Simulation summary

| Crystal | Symmetry | Case | Theory | Remark | Migration barrier at a hydrostatic volumetric strain of -1.5% [eV] | Migration barrier at a hydrostatic volumetric strain of +1.5% [eV] | Activation energy for migration in the most favorable orientation, uniaxially stressed along [100] to -1% strain [eV] |
|---|---|---|---|---|---|---|---|
| rhombohedral LAO | R-3c | P_i diffusion, path: the lowest for long-range travel, charge -1 | r2SCAN meta-GGA | rough, as the host's stress is far from linear; depends on the cell's size; a rival form or path lies close; not checked against measurements | 1.358 | 1.132 | 1.394 |